Simulation summary

## AuCuSnSb [P3m1, trigonal]
PET-MAD-S 1.6 (machine-learned potential) results
remark: without LO-TO splitting
highest phonon wavenumber at q = 0 (without LO–TO splitting): 195 1/cm

## LuPb₂SbO₆ [P4/mmm, tetragonal]
CHGNet 0.3.0 (machine-learned potential) results
remark: without LO-TO splitting
highest phonon wavenumber at q = 0 (without LO–TO splitting): 734 1/cm